formula & symmetry & functional & result \\
\hline
In4AlSb2P3 & Cm & DFT (PBEsol) & calculated bandgap energy 0.15 eV \\
AuAs & Cmcm & DFT (PBEsol) & volume per atom 21.2 Å^3/atom \\